PBE+D3(BJ) run on As2P5Br3 (space group Cm) finished: volume = 22.2 Å³ per atom
DFT (PBEsol) run on CdZn3O4 (space group P4/mmm) finished: volume = 10.6 Å³ per atom